Calculations on a short-circuited Ir(001)/KNbO3(001)/Ir(001) capacitor with a tetragonal P4mm film (16 cation planes thick, ending in NbO2 below and KO above, fcc Ir strained to fit the film, abrupt single-domain model, polarized toward the top interface, at the interface that the polarization points away from) with r2SCAN+rVV10 (remark: not checked against measurements) yield a distance from the film's outermost cations to the electrode's first plane of 2.11 Å, a buckling of the electrode's first plane of 0.01 Å, a Bader charge of the nearer half of the electrode of 0.17 e/nm², a mean Bader charge of the film's outermost O of -1.14 e and a greatest height of the film's O beyond its outermost cations of 0.03 Å. With LAK on r2SCAN geometries, we obtain for an H atom (neighbours Ga at 1.59 Å (which has 3 O), In at 2.16 Å (5 O); nearest O at 2.31 and 2.36 Å) at an O vacancy with one H 2.7 Å away (charge 0; as H on metal; the missing O was bonded to 2 In and 2 Ga; the metals nearest to the vacant site are In at 1.9 Å, Ga at 2.1 Å, In at 2.2 Å, Ga at 2.5 Å and Ga at 3.6 Å) in amorphous indium-gallium oxide (2:1 In:Ga) (remark: not checked against measurements; a learned potential made the glass; this form is never the stable one in HSE06) an isotropic ¹H hyperfine coupling of 73.1 MHz, a principal ¹H hyperfine value (smallest in size) of 70.0 MHz, a principal ¹H hyperfine value (middle in size) of 71.2 MHz and a principal ¹H hyperfine value (largest in size) of 78.2 MHz. With PBEsol on HSE06 geometries, we obtain for In on Ga's site next to a vacancy of Ga in wurtzite GaN (P63mc) (charge 0, spin 3/2, about Cs symmetry, nucleus: Ga with 4 N at 1.92 to 1.95 Å, 5.2 Å from the atom with the most spin, mean of 2 alike) (remark: the isotropic part lacks core polarization) an isotropic ⁶⁹Ga hyperfine coupling a of -27.7 MHz and an axial ⁶⁹Ga hyperfine coupling b (A∥ = a + 2b) of 0.08 MHz. With HSE06 hybrid DFT, we obtain for the Ti-P pair (Ti_Hf–P_Si) in hafnon (HfSiO4) (charge 0, spin 1/2, about C2v symmetry, nucleus: O with 1 Si at 1.62 Å, 1 Hf at 2.10 Å and 1 Ti at 2.14 Å, 2.14 Å from the atom with the most spin, mean of 2 alike) a principal ¹⁷O hyperfine value (smallest in size) of -1.32 MHz, a principal ¹⁷O hyperfine value (middle in size) of 3.04 MHz, a principal ¹⁷O hyperfine value (largest in size) of 4.12 MHz and a core-polarization part of the isotropic ¹⁷O hyperfine coupling of 0.11 MHz.